Computed values

compound  system  method  remark  adsorption energy of the intact molecule, negative when bound [eV]
H/O/TiN(111) with a full O layer on the next-layer N sites and an H:O ratio of 1:3, H sitting on O  ethanol adsorbed, A = 0.93 nm² per cell  rev-vdW-DF2//r2SCAN+rVV10  not checked against measurements  -0.74